Simulation summary

non-crystalline InGaZnO₄ carrying 6.9 OH per nm² of surface, surface Ga atom (bonded to 4 O; 4.7 Å below the adsorbate-free surface's top heavy atom) beside the adsorbed product of the step O-Mg(C5H5)* + H2O → O-Mg(OH)* + CpH (earlier: MgCp2 binds at O-H and loses Cp as CpH), θ = 0.86 nm⁻² | r²SCAN ΔSCF on r²SCAN+rVV10 geometries (remark: its lab check passed, but had no case like this; one small patch, and a learned potential made the glass; the surface is metastable, as it has a lower form; its calibration, in a metal, may not carry over; the product may have lower forms) | BE(Ga 2p3/2) relative to E_vac of the surface prior to adsorption (single-line experimental calibration): 1121.50 eV